| compound | space group | system | functional | bulk modulus B0 [GPa] | measured |
|---|---|---|---|---|---|
| TaTi5C4Si2 | P-3m1 | - | PET-OMat-S (machine-learned potential) | 193 | - |
| hexagonal WC | - | with the lattice vectors of WN | PET-OMat-S (machine-learned potential) | 405 | unstrained WC (hexagonal, P-6m2): bulk modulus = 439 GPa |
| γ-InSe | - | - | LDA | 37 | bulk modulus = 24 GPa (γ, single crystal, single-crystal XRD) |
| orthorhombic GeS | Pnma | with the lattice vectors of GeSe | rev-vdW-DF2 | 12 | unstrained GeS (alpha-SnS type, Pnma): bulk modulus = 40.7 GPa |